Crystal & Symmetry & System & Theory & Remark & Result \\
\hline
Mg2SnGeN4 & Pmn21 & n-type carriers & HSE06 + SOC & - & S at carrier concentration 1e+18 cm⁻³ and T = 600 K -388 μV/K; S at carrier concentration 1e+19 cm⁻³ and T = 600 K -200 μV/K; S at carrier concentration 1e+20 cm⁻³ and T = 600 K -64 μV/K \\
ZnInGaSe2S2 & P1 & n-type carriers & HSE06 + SOC & - & S at carrier concentration 1e+18 cm⁻³ and T = 600 K -381 μV/K; S at carrier concentration 1e+19 cm⁻³ and T = 600 K -194 μV/K; S at carrier concentration 1e+20 cm⁻³ and T = 600 K -63 μV/K \\
K2Li(NH2)3 & P42/m & n-type carriers & r2SCAN + SOC & - & S at carrier concentration 1e+18 cm⁻³ and T = 600 K -502 μV/K; S at carrier concentration 1e+19 cm⁻³ and T = 600 K -306 μV/K; S at carrier concentration 1e+20 cm⁻³ and T = 600 K -132 μV/K \\
Ca5Nb4O15 & P-3m1 & electrons & r2SCAN + SOC & - & S at carrier concentration 1e+18 cm⁻³ and T = 600 K -755 μV/K; S at carrier concentration 1e+19 cm⁻³ and T = 600 K -557 μV/K; S at carrier concentration 1e+20 cm⁻³ and T = 600 K -362 μV/K; S at carrier concentration 1e+21 cm⁻³ and T = 600 K -175 μV/K \\
Ba3V4O13 & C2/c & holes & HSE06 + SOC & The holes are so heavy that they may hop rather than move in bands, which the calculation assumes & S at carrier concentration 1e+18 cm⁻³ and T = 600 K 774 μV/K; S at carrier concentration 1e+19 cm⁻³ and T = 600 K 576 μV/K; S at carrier concentration 1e+20 cm⁻³ and T = 600 K 377 μV/K; S at carrier concentration 1e+21 cm⁻³ and T = 600 K 171 μV/K \\
HfTi2Pd4As4 & Pm & holes & r2SCAN + SOC & The undoped crystal's own electrons and holes change the coefficient by 10 μV/K or more up to 10²⁰ per cm³ at 300 K, up to 10²¹ at 600 K and up to 10²¹ at 900 K, and the second set's often at heavier doping and lower temperature too. Those values, of which some even have their sign reversed, hang on the overlap, and on giving electrons and holes the same relaxation time. r2SCAN can close a real gap. HSE06 gives these bands no gap & S at carrier concentration 1e+18 cm⁻³ and T = 600 K 12 μV/K; S at carrier concentration 1e+19 cm⁻³ and T = 600 K 13 μV/K; S at carrier concentration 1e+20 cm⁻³ and T = 600 K 20 μV/K; S at carrier concentration 1e+21 cm⁻³ and T = 600 K 54 μV/K \\
InGa2AlS6 & C2/c & holes & HSE06 + SOC & - & S at carrier concentration 1e+18 cm⁻³ and T = 600 K 723 μV/K; S at carrier concentration 1e+19 cm⁻³ and T = 600 K 524 μV/K; S at carrier concentration 1e+20 cm⁻³ and T = 600 K 326 μV/K; S at carrier concentration 1e+21 cm⁻³ and T = 600 K 129 μV/K \\
Sr3SeO6 & P21/c & n-type carriers & HSE06 + SOC & - & S at carrier concentration 1e+18 cm⁻³ and T = 600 K -626 μV/K; S at carrier concentration 1e+19 cm⁻³ and T = 600 K -429 μV/K; S at carrier concentration 1e+20 cm⁻³ and T = 600 K -243 μV/K; S at carrier concentration 1e+21 cm⁻³ and T = 600 K -101 μV/K \\